First-principles data

A neutral Hf vacancy (V(Hf)) (site 1 of 2) in Hf2TiN3 (P-3m1) (48-atom host supercell) was studied in DFT-PBE, where its density of states within about 0.4 eV of the Fermi level equals 0.323 states/eV per atom.
Within DFT-PBE, CsScBr2Cl (P4/mmm) is found to have a bulk modulus of 29 GPa.